Computed values

A nearest-neighbor Ca_Ga–Si_Ga pair in hexagonal GaN (charge +1, spin 1/2, about C1 symmetry, nucleus: N with 4 Ga at 1.93 to 1.96 Å, 2.89 Å from the atom with the most spin) was studied in r2SCAN on HSE06 geometries, where its quadrupole coupling eQVzz/h of ¹⁴N equals 0.32 MHz and its net spin on the atom (in its Voronoi cell) equals 0.070 electrons.
Within r2SCAN on HSE06 geometries, Ga on Al's site next to Zr on Al's site in wurtzite AlN in P63mc (charge 0, spin 1/2, about Cs symmetry, nucleus: N with 2 Al at 1.86 Å, 1 Ga at 1.92 Å and 1 Zr at 2.20 Å, 2.2 Å from the atom with the most spin) is found to have a quadrupole coupling eQVzz/h of ¹⁴N of 1.03 MHz and a net spin on the atom (in its Voronoi cell) of 0.045 electrons.